Simulation summary

Task: estimate the ωB97M-V//ωB97X-D3(BJ) result for the appearance of Cl⁺ from gaseous SiCl2(AsH3) under electron impact (co-products: SiCl(AsH3) + 2 e⁻) (remark: not checked against measurements).
Answer: thermochemical threshold energy at 0 K 17.31 eV

Q: What does RPBE//rev-vdW-DF2 give for *AlHBr2 → *AlBr2 + *H on Al3Ti(110) (Al-terminated) (remark: this method puts whole depositions too far uphill)?
A: The reaction energy (each species adsorbed separately) is 0.07 eV.

Q: What does r2SCAN-D4//PBE0-D3(BJ) give for the gas-phase reaction Sc(OMe)3 → Sc(OMe)2 + OMe (remark: not checked against measurements)?
A: The bond dissociation enthalpy at 298 K is 450.5 kJ/mol.

Q: What does HSE06 on r2SCAN geometries give for an O atom (bonded to 1 Ga and 3 Zn; 3.50 Å from the defect) at an O vacancy (charge 0; the missing O was bonded to 2 In and 2 Zn; nearest metals In at 1.6 Å, Zn at 1.8 Å, Zn at 2.1 Å, In at 2.3 Å and Ga at 3.7 Å) in non-crystalline In–Ga–Zn oxide with [In]:[Ga]:[Zn] = 5:1:6 (remark: such values missed their lab check; a learned potential made the glass)?
A: The quadrupole coupling C_Q of ¹⁷O is -2.50 MHz.

Q: What does rev-vdW-DF2//r2SCAN+rVV10 give for the removal of one surface atom as AlF3(g) on AlN(10-10), with one OH on each top Al and one H on each top N, after replacing 4.3 OH per nm² by F (lateral cell area of 0.93 nm²) (remark: not checked against measurements; an upper bound; the starting surface has a lower form)?
A: The removal energy (at the easiest site found, with any ligands taken from the surface) is 6.78 eV.

Task: estimate the r2SCAN on r2SCAN+rVV10 geometries result for a C atom (bonded to H and 2 C) of intact adsorbed benzene on clean NiSi(010) surface (indexed in Pnma with b as the shortest axis) (0.89 nm⁻² coverage) (remark: the thin slab distorts; the surface is metastable, as it has a lower form).
Answer: Bader charge of C (ground state) -0.02 e, Bader charge of C (with the core hole, counting its charge) -1.23 e and adsorbate's gain of Bader electrons with the core hole (which overstates the charge transfer) 0.95

Q: What does PBEsol on HSE06 geometries give for a Si dangling bond (backed by three Si, a model of the Pb1 centre) (charge -1; 0.9 Å into the Si from the interface; nearest its centre are Si at 0.0 Å, Si at 2.4 Å and Si at 2.4 Å) in a stack of SiO2 on Si(001) (model 2) (remark: atoms' shifts narrowly missed their lab check; one small model of the interface)?
A: The initial-state Si 2p binding-energy shift caused by the defect (one atom 0.0 Å from the defect's centre) is -1.10 eV, the initial-state Si 2p binding-energy shift caused by the defect (one atom 2.4 Å from the defect's centre, the 3rd highest in value of 3 sorts there) is -0.61 eV, the initial-state Si 2p binding-energy shift caused by the defect (one atom 2.4 Å from the defect's centre, the 2nd highest in value of 3 sorts there) is -0.50 eV, the initial-state Si 2p binding-energy shift caused by the defect (one atom 2.4 Å from the defect's centre, the highest in value of 3 sorts there) is -0.44 eV, the initial-state O 1s binding-energy shift caused by the defect (one atom 3.1 Å from the defect's centre) is -0.39 eV and the initial-state O 1s binding-energy shift caused by the defect (one atom 3.3 Å from the defect's centre) is -0.38 eV.

Q: What does B2GP-PLYP-D3(BJ)//ωB97X-D3(BJ) give for the gas-phase dissociative ionization e⁻ + ReO(NMe2) → ReO⁺ + NMe2 + 2 e⁻ (remark: not checked against measurements; a ground state's spin is unsure)?
A: The thermochemical threshold energy at 0 K is 12.87 eV.

Task: estimate the rev-vdW-DF2 result for the reaction Ru(cymene)(chd)* + O* → Ru(cymene)* + cyclo[CH(O)CH2CH2CHCHCH]* on Ru(10-15) (chd: 1,3-cyclohexadiene, cymene: p-cymene) (remark: this method puts whole depositions too far uphill).
Answer: reaction energy (each species adsorbed separately) 0.55 eV

Task: estimate the r2SCAN meta-GGA result for an O atom (bonded to 2 In and 1 Ga at 1.82 to 2.13 Å) in low-density a-InGaZnO4 model with ρ = 4.75 g·cm⁻³ (pristine, quenched model 2) (remark: such values missed their lab check; a learned potential made the glass).
Answer: quadrupole coupling C_Q of ¹⁷O 4.55 MHz and field-gradient asymmetry η 0.63

Task: estimate the ωB97M-V//r2SCAN+rVV10 result for the reaction O-H* + Ru(tmm)(CO)3 → O-Ru(CO)3(tmm·H)* (Ru(tmm)(CO)3 = tricarbonyl(trimethylenemethane)ruthenium) at a full inhibitor layer of butanoic acid (bound by nPrCOOH + OH* → C4H7O2* + H2O; 3.4 per nm²), less one molecule per cell, on amorphous SiO2 surface with an OH density of 4.1 nm⁻² (lateral cell area: 1.45 nm²) (remark: not checked against measurements; one patch of a glass that a learned potential made; the slab has a lower form).
Answer: reaction energy (from the separated reactants to the adsorbed products) -0.91 eV

Task: estimate the PBE0-D3(BJ)//ωB97X-D3(BJ) result for the gas-phase dissociative ionization e⁻ + Fe(OH)(Me-amd) → Fe(Me-amd) + OH⁺ + 2 e⁻ (Me-amd: N,N'-dimethylacetamidinato) (remark: not checked against measurements; a ground state's spin is unsure).
Answer: thermochemical threshold energy at 0 K 17.54 eV